glassy Ge<sub>47</sub>Se<sub>30</sub>Te<sub>23</sub> | r2SCAN with HSE06's shift (remark: a learned potential made the glass; this method failed a lab check: Tauc gap, between like materials) | theoretical Tauc bandgap E<sub>g</sub>: 0.641 eV
glassy Nb<sub>2</sub>O<sub>5</sub>-TiO<sub>2</sub>-ZrO<sub>2</sub> (molar ratio 40.8:45.1:14.1) | r2SCAN with HSE06's shift (remark: a learned potential made the glass) | theoretical Tauc bandgap E<sub>g</sub>: 4.117 eV | n at 633 nm: 2.281